{"compound": "trigonal europium ytterbium phosphide (EuYb2P2)", "space_group": "P-3m1", "method": "r2SCAN", "maximum local moment m_max [μB]": 6.86, "saturation magnetic polarisation Js [T]": 0.61, "Fermi-level spin polarization magnitude [%]": 88, "ferromagnetic stabilization energy relative to the lowest competing magnetic order [meV per magnetic atom]": 1}
{"compound": "monoclinic PtI3Cl", "space_group": "Pc", "method": "r²SCAN+rVV10", "magnetization M [μB/atom]": 0.00}
{"compound": "orthorhombic lithium neodymium sulfide (LiNdS2)", "space_group": "Pmma", "method": "r2SCAN", "ρ [g/cm³]": 3.90, "DOS at EF [per eV per atom]": 0.115}
{"compound": "monoclinic lithium copper oxide (LiCuO2)", "space_group": "C2/m", "method": "PBE", "atomic volume [Å^3/atom]": 9.8}
{"compound": "K3Ni2Cl2F5", "space_group": "I4/mmm", "method": "r²SCAN+U", "maximum local moment m_max [μB]": 1.72, "saturation magnetic polarisation Js [T]": 0.00, "ferromagnetic stabilization energy relative to the lowest competing magnetic order [meV per magnetic atom]": -53}
{"compound": "orthorhombic Sr-Pt-Bi compound SrPtBi", "space_group": "Pnma", "method": "r2SCAN", "ρ [g/cm³]": 10.44, "E_compound − E_competing phases [meV/atom]": -32, "atomization energy per atom [eV atom⁻¹]": 4.12, "DOS at EF [per eV per atom]": 0.50}
{"compound": "tetragonal potassium sodium vanadium oxide (KNa2VO4)", "space_group": "I-42m", "method": "r2SCAN", "formation energy [eV atom⁻¹]": -2.36}
{"compound": "orthorhombic U7Si2As", "space_group": "Aea2", "method": "r2SCAN", "atomic volume [Å^3/atom]": 21.2}
{"compound": "rhombohedral CuCr(SO4)3", "space_group": "R-3", "method": "r2SCAN", "formation energy [eV atom⁻¹]": -1.43}
{"compound": "WCoP", "space_group": "Pnma", "system": "compare: mixture", "method": "RPBE", "DFT-RPBE band gap energy Eg [eV]": 0.00}
{"compound": "cubic niobium hydride (Nb4H7)", "space_group": "P-43m", "method": "r2SCAN", "atomic volume [Å^3/atom]": 8.4}
{"compound": "rhombohedral mercury hafnium chloride (HgHfCl6)", "space_group": "R-3", "method": "a fit to the RPA's screening (on r²SCAN's bands)", "screening wave vector [Å⁻¹]": 1.27}
{"compound": "FeSnF5", "space_group": "P-1", "method": "PBE", "maximum local moment m_max [μB]": 3.80, "saturation magnetic polarisation Js [T]": 0.00, "ferromagnetic stabilization energy relative to the lowest competing magnetic order [meV per magnetic atom]": -190}
{"compound": "tetragonal CsIn3As2Te2", "space_group": "I-4m2", "method": "HSE06", "calculated direct gap Eg^dir [eV]": 0.95}
{"compound": "monoclinic sodium copper manganese selenide (NaCuMn3Se4)", "space_group": "Cm", "method": "r2SCAN", "maximum local moment m_max [μB]": 4.18, "saturation magnetic polarisation Js [T]": 0.00, "ferromagnetic stabilization energy relative to the lowest competing magnetic order [meV per magnetic atom]": -199.6}
{"compound": "monoclinic potassium lithium bromide (KLi4Br5)", "space_group": "P2_1", "system": "compare: mixture", "method": "PBEsol", "V0 (PBEsol) [Å^3/atom]": 27.67, "PBEsol formation enthalpy ΔHf at 0 K [eV atom⁻¹]": -1.563}
{"compound": "cubic lithium titanium fluoride (LiTiF3)", "space_group": "Pm-3m", "method": "r2SCAN", "formation energy [eV atom⁻¹]": -2.79}
{"compound": "hexagonal barium cobalt nitride (Ba3CoN3)", "space_group": "P6_3/m", "method": "PBEsol", "maximum local moment m_max [μB]": 0.59, "saturation magnetic polarisation Js [T]": 0.00, "Fermi-level spin polarization magnitude [%]": 0.0, "ferromagnetic stabilization energy relative to the lowest competing magnetic order [meV per magnetic atom]": -17}
{"compound": "rhombohedral cesium gold arsenide (Cs3Au3As2)", "space_group": "R-3m", "method": "r²SCAN+rVV10", "static relative permittivity": 11.5}
{"compound": "rhombohedral Y3PS3", "space_group": "R3c", "method": "r²SCAN+rVV10", "atomic volume [Å^3/atom]": 20.8}
{"compound": "NaSrAs", "space_group": "P4/nmm", "method": "PBE", "formation energy [eV atom⁻¹]": -0.85}
{"compound": "orthorhombic magnesium manganese nickel germanide (MgMn2Ni3Ge3)", "space_group": "Pnma", "method": "r2SCAN", "FM stabilisation energy with both spin configurations on a common structure [meV per magnetic atom]": -25.5, "change in the magnetic energy difference (antiparallel minus parallel) per 1% volume increase [meV per magnetic atom]": -1.94, "excess volume ΔV/V of the FM configuration over the antiparallel configuration [%]": -0.44, "ratio of local moment magnitudes in the ferromagnetic state to those in the antiferromagnetic state": 0.98}
{"compound": "tetragonal barium cadmium iodide (BaCdI4)", "space_group": "I4_1/a", "method": "r²SCAN+rVV10", "magnetization M [μB/atom]": 0.00}
{"compound": "BaCaH2Te", "space_group": "Cmcm", "method": "a learned potential, on a structure that the potential relaxed and DFT didn't", "mean atomic volume of the structure optimised with a machine-learned potential and not with DFT [Å^3/atom]": 22.30, "energy of formation ΔEf from a machine-learned interatomic potential at the geometry optimized with that potential rather than DFT [eV atom⁻¹]": -1.146, "MLIP energy above competing phases (MLIP-relaxed structure, no DFT relaxation) [meV/atom]": 73}